[r2SCAN] Ti2Mo (I4/mmm): reflectance (450 nm) = 54 %, reflectance (550 nm) = 56 %, reflectance (633 nm) = 58 %, reflectance (650 nm) = 58 %
[HSE06 with spin–orbit coupling] CuHgInTe3 (Cm, No. 8): mean electron mass = 0.05 electron masses